DFT results

When the reaction cyclo[C(C(C)(CH))CHCHC(CH2)CHCH]* → cyclo[C(CC)CHCHC(CH2)CHCH]* + CH* on Ru(0001) is calculated with r2SCAN+rVV10//rev-vdW-DF2 (remark: not checked against measurements), the reaction energy (each species adsorbed separately) is -0.23 eV.
When the reaction Ni(cyclo[CCHCHCHCH])(NO)* → Ni(NO)* + cyclo[CCHCHCHCH]* on Ni/Si-terminated NiSi(111) is calculated with optB88-vdW//rev-vdW-DF2 (remark: this method puts whole depositions too far uphill), the reaction energy (each species adsorbed separately) is -0.01 eV.